Calculated properties

Task: estimate the r²SCAN+rVV10 with HSE06 band edges result for a Br_i center in trigonal Cs3Bi2Br9 (space group P-3m1, #164) (at the chemical potential limit most favorable to the defect).
Answer: defect formation energy ΔH_D,q (q = +1, E_F = E_V) 1.32 eV, defect formation energy ΔH_D,q (q = 0, E_F = E_V) 1.35 eV and defect formation energy ΔH_D,q (q = -1, E_F = E_V) 2.64 eV